Simulation summary

With BEEF-vdW, we obtain for Cu3Au-type Ni3Mn a density of states within about 0.4 eV of the Fermi energy of 1.026 states/eV per atom, a DOS spin polarization near EF of 8.69 % and a maximum site-projected spin moment of 3.184 Bohr magnetons. Experimentally, it has an ordered moment of 3.18 μB (for Mn, ordered alloy, average Mn moment).
Calculations on substitutional Au on the Cd site (next to 2 S and 2 Se) in ZnCd3S3Se (Amm2, No. 38) (1-in-12 replacement) with r2SCAN+D4 yield a cell spin magnetic moment of 1 Bohr magnetons and a maximum site-projected spin moment of 0.197 Bohr magnetons.
Calculations on a (010)-oriented TbSeO3Cl surface (Pnma, No. 62) (3.5 Å thick film) with HSE06 yield a calculated energy band gap of 6.00 eV.
With TASK, we obtain for SrBiO2Br (P21/m) a calculated lowest direct band-gap energy E_dir of 5.415 eV.
With PBEsol, we obtain for a (010)-oriented YbNi surface (Pnma, No. 62) (9.7 Å thick film) a calculated energy band gap of 0.00 eV.
With vdW-DF, we obtain for a neutral missing Al atom (7-fold site) in Al7Cu2Y2La (C2/m, No. 12) (pure-element reservoirs, 36-atom supercell) (remark: doubtful: it includes the strain energy of another functional's geometry) an E_form of 1.88 eV.
Calculations on BiCuSr (P63/mmc, No. 194) with HSE06 yield a calculated lowest direct band-gap energy E_dir of 0.192 eV.
Calculations on a (11-20)-oriented CoRu4Mo surface (P-6m2, No. 187) (6.7 Å thick film) with HSE06 yield a calculated energy band gap of 0.00 eV.
With vdW-DF-C09, we obtain for a (110)-oriented AlMn2Mo surface (P4/mmm, No. 123) (4.2 Å thick film) (remark: doubtful) a net magnetic moment μ of 0.74 μ_B/atom.
Calculations on a (11-20)-oriented LuFrS2 surface (R-3m, No. 166) (6.0 Å thick film) with PBEsol yield an electron affinity χ of 2.16 eV.
With PET-OMAD-S+D3(BJ) (machine-learned potential), we obtain for LiZrPtGa (F-43m) a wavenumber of the lowest-lying optical phonon at the Brillouin zone centre (negative if imaginary) of 165.6 cm-1.
Calculations on a slab cut parallel to the (11-20) plane of Ni7Co2 (approximately 8 Å thick, {211} in cubic notation) with PBEsol yield a density of states within about 0.2 eV of the Fermi energy of 1.325 states/eV per atom, a DOS spin polarization near EF of -73.49 % and a maximum site-projected spin moment of 1.833 Bohr magnetons.
Calculations on ordered InP0.5As0.5 (Pca21, No. 29) with r2SCAN yield a cell volume per atom of 24.8 Å³ per atom.
Calculations on MgNb2C (Cm) with PET-OMAD-S (machine-learned potential) yield a shear modulus (VRH average) of 70.28 GPa, a VRH Young's modulus of 175.2 GPa, a Voigt-Reuss-Hill Poisson ratio ν_VRH of 0.247, a longitudinal sound speed in the polycrystalline material of 5.939 km s⁻¹, a transverse acoustic velocity vT in polycrystalline form of 3.443 km s⁻¹ and an elastic-constant Debye temperature TD of 455.7 K.
Calculations on a neutral missing Ti atom (14-fold site) in Al2Ti6P (P-62m, No. 189) (54 atoms/cell) with HISS yield a density of states within about 0.4 eV of the Fermi energy of 0.535 states/eV per atom.
Calculations on GaAlAg2S4 (C2, No. 5) with PBEsol+D3 (remark: doubtful: it includes the strain energy of another functional's geometry) yield an excess enthalpy over a mechanical mixture of I-42d AgGaS2 and I-42d AgAlS2 of 1.685 meV/atom.